DFT results

## ZrCoGe (Pnma)
DFT (r2SCAN) results
a-axis lattice constant: 6.543 Å
b: 3.923 Å
lattice parameter c: 7.173 Å
mass density: 8.037 g cm⁻³
average nearest-neighbor distance ⟨dNN⟩: 2.502 Å
average distance d_avg from Co to the 4 nearest atoms: 2.420 Å

## 2H-NbS2 (P63/mmc)
rVV10 results
E_form: -1.17 eV per atom
observed: NbS2 (phase not stated): formation enthalpy = -356 kJ/mol, or -1.23 eV/atom (298.15 K)

## MoCr5AlGa (Pmm2), m/n superlattice, m = 1, n = 1
MACE-MPA-0 (machine-learned potential) results
isotropic shear modulus μ (Hill approximation): 104.3 GPa
Young's modulus E in the Hill approximation: 262.3 GPa
frequency of the highest optical mode at Γ in the computed cell: 363.7 1/cm
polycrystalline Poisson's ratio ν (Hill average): 0.257
longitudinal sound velocity vl (polycrystalline): 6.599 km s⁻¹
polycrystalline transverse sound velocity: 3.772 km s⁻¹

## Pd6CuAuIn2 (P-1), 2 + 2 superlattice
DFT (r2SCAN) results
calculated band gap Eg: 0.00 eV

## MnNi4Cu3 (P4/mmm)
mBEEF results
DOS within ~0.4 eV of EF: 0.859 states/eV per atom
spin polarization near EF: -36.42 %
highest spin moment of any atom: 3.648 Bohr magnetons

## rock salt cadmium(II) telluride (Fm-3m)
hybrid DFT (HSE06) results
calculated band gap Eg: 0.00 eV
observed: CdTe (phase not stated): band gap = 1.5 eV (rounded value)

## NpAlGa (P6/mmm), 1 + 1 superlattice
MACE-MPA-0 (machine-learned potential) results
isotropic shear modulus μ (Hill approximation): 39.44 GPa
Young's modulus E in the Hill approximation: 99.64 GPa
second-order elastic constant C11: 114.3 GPa
second-order elastic constant C12: 69.94 GPa
second-order elastic constant C13: 42.29 GPa
second-order elastic constant C33: 101.1 GPa

## AgCu2 (Cmcm)
SCAN+rVV10 results
remark: doubtful: it includes the strain energy of another functional's geometry
E_form: 0.10 eV per atom

## Fe4Pt6CoNi (P4/mmm), 1 + 1 superlattice
EAM (force field) results
isotropic shear modulus μ (Hill approximation): 57.92 GPa
Young's modulus E in the Hill approximation: 159.5 GPa
second-order elastic constant C11: 320.6 GPa
second-order elastic constant C12: 149.8 GPa
second-order elastic constant C13: 197.3 GPa
second-order elastic constant C33: 228.6 GPa

## LaCuHgAu (Amm2), 1 + 1 superlattice
hybrid DFT (HSE06) results
calculated band gap Eg: 0.00 eV

## CoRu2Sb (P4/mmm)
DFT-LDA results
remark: not the ground state
DOS within ~0.4 eV of EF: 1.419 states/eV per atom
spin polarization near EF: -33.33 %
highest spin moment of any atom: 0.978 Bohr magnetons

## HfScGa4 (Pmmm), m/n superlattice, m = 1, n = 1
DFT (PBEsol) results
DOS within ~0.4 eV of EF: 0.314 states/eV per atom

## Ti4Ni3Pt3 (Amm2), 1 + 1 superlattice
DFT (r2SCAN) results
average distance d_avg from Ni to the 12 nearest atoms: 2.725 Å

## LaTa2Sn2 (I4/mmm)
DFT (r2SCAN) results
calculated band gap Eg: 0.00 eV

## Cs2Pb2AsP (R3m), 1 + 1 superlattice
DFT (PBEsol) results
electron effective mass: 0.38 m_e

## Zr8MnNi (C2/m), 1 + 1 superlattice
DFT-LDA results
remark: doubtful: it includes the strain energy of another functional's geometry
E_form: -0.03 eV per atom

## BaSb2 (P21/m)
DFT (r2SCAN) results
DOS within ~0.4 eV of EF: 0.185 states/eV per atom

## CoIrAl2 (P4/mmm), m/n superlattice, m = 3, n = 3
DFT (PBEsol) results
DOS within ~0.4 eV of EF: 0.324 states/eV per atom
spin polarization near EF: 11.77 %
highest spin moment of any atom: 0.294 Bohr magnetons

## ordered MnAl0.5In0.5 (P4/mmm)
PET-OMat-S (machine-learned potential) results
volume: 15.2 Å^3/atom

## RbKH2S2O6 (P1), m/n superlattice, m = 1, n = 1
hybrid DFT (HSE06) results
mass density: 2.644 g cm⁻³
average nearest-neighbor distance ⟨dNN⟩: 1.546 Å
a-axis lattice constant: 5.010 Å
b: 5.857 Å
lattice parameter c: 6.706 Å
average distance d_avg from K to the 8 nearest atoms: 3.002 Å

## CsAuSeS (Pmc21), 2 + 2 superlattice
hybrid DFT (HSE06) results
calculated band gap Eg: 1.97 eV

## Y4PTeSe2 (P2/m)
DFT (r2SCAN) results
DOS within ~0.4 eV of EF: 0.374 states/eV per atom

## cadmium metatitanate (R3c)
AM05 results
calculated band gap Eg: 2.50 eV
observed: CdTiO3 (phase not stated): band gap = 2.8 eV

## ordered Sr0.5Ca0.5F2 (P4/mmm), m/n superlattice, m = 3, n = 3
r2SCAN+rVV10 results
volume: 14.6 Å^3/atom